DFT results

Crystal & Space group & Method & Result & lab value \\
\hline
V2O5 & Fdd2, orthorhombic & r2SCAN meta-GGA & density 2.36 g/cm³; energy above competing phases 52 meV/atom; cohesive energy 5.79 eV/atom & V2O5 (Pmmn): density 3.36 g/cm³ (293 K); V2O5 (orthorhombic, Pmmn): cohesive energy 3802 kJ/mol, or 5.629 eV per atom (atomization energy at 0 K) \\
MgZn3O4 & Pmn21 & r2SCAN+rVV10 & density 5.03 g/cm³; energy above competing phases 31 meV/atom; cohesive energy 4.24 eV/atom & - \\
Mg4Ti6O4N5 & Cmmm, orthorhombic & r2SCAN meta-GGA & density 4.57 g/cm³; energy above competing phases 107 meV/atom; cohesive energy 5.92 eV/atom; states at Fermi level 0.26 per eV per atom & - \\
Ni2ZrSi & P63/mmc & r2SCAN meta-GGA & density 7.16 g/cm³; cohesive energy 5.68 eV/atom; states at Fermi level 0.632 per eV per atom & - \\
Ta4B2C3 & P-6m2 & r2SCAN meta-GGA & density 13.66 g/cm³; energy above competing phases 75 meV/atom; cohesive energy 8.09 eV/atom; states at Fermi level 0.29 per eV per atom & - \\
Bi20Se3 & P-3m1 & r2SCAN+D4 & density 9.22 g/cm³; energy above competing phases 11 meV/atom; states at Fermi level 0.11 per eV per atom & - \\
La2CuInS5 & Cmc21, orthorhombic & r2SCAN+rVV10 & density 5.35 g/cm³; energy above competing phases 39 meV/atom; cohesive energy 5.07 eV/atom & - \\
alpha-Bi2Te3 & - & r2SCAN+rVV10 & density 7.59 g/cm³; cohesive energy 2.79 eV/atom & density 7.86 g/cm³ (trigonal), cohesive energy 2.34 eV per atom (heats of formation) \\
Sc2TaC2Br & R-3m, rhombohedral & r2SCAN meta-GGA & density 6.42 g/cm³; energy above competing phases 183 meV/atom; cohesive energy 6.33 eV/atom; states at Fermi level 0.35 per eV per atom & - \\
Ba2Ir9Al9 & P4/nmm, tetragonal & r2SCAN+rVV10 & density 11.11 g/cm³ & - \\
Y4Al4O11 & P1, triclinic & r2SCAN meta-GGA & density 5.23 g/cm³; energy above competing phases 82 meV/atom; cohesive energy 6.72 eV/atom & - \\
Gd2Hf2O7 & Pmm2, orthorhombic & r2SCAN meta-GGA & density 8.95 g/cm³; cohesive energy 7.49 eV/atom & - \\
LiDyO2 & P21/c, monoclinic & r2SCAN meta-GGA & density 6.46 g/cm³; energy above competing phases 13 meV/atom & - \\
Y3TaPd12 & P4/mmm, tetragonal & r2SCAN meta-GGA & density 10.75 g/cm³; energy above competing phases 0 meV/atom; cohesive energy 5.13 eV/atom; states at Fermi level 0.18 per eV per atom & - \\
Na2RhN & Immm, orthorhombic & r2SCAN meta-GGA & density 3.85 g/cm³; energy above competing phases -65 meV/atom; cohesive energy 3.25 eV/atom; states at Fermi level 0.20 per eV per atom & - \\
Sr5CuIr4O18 & P1, triclinic & r2SCAN meta-GGA & density 6.50 g/cm³; energy above competing phases 59 meV/atom; cohesive energy 4.95 eV/atom & - \\